First-principles data

The ligand transfer O* + COCl2 → O-COCl* + Cl*, which hands Cl to a top Si atom (originally bonded to 4 O) on amorphous SiO2 with 1.4 free OH per nm² (1.45 nm² cell) was studied in r²SCAN+rVV10 (remark: not checked against measurements; one patch of a glass that a learned potential made; the site is in a strained three-membered ring; the surface is metastable, as it has a lower form), where its E$_{ads}$ before reaction (negative = bound) equals -0.54 eV, its reaction energy with the separated reactants as the zero of energy equals -1.49 eV and its best-site reaction energy, ΔE$_{r}$, with the separated reactants as the zero of energy equals -1.78 eV.